Calculated properties

At the GGA-PBEsol level, orthorhombic SnNbO₄ (Cmmm, #65) shows a mean atomic volume of 12.1 A^3/atom.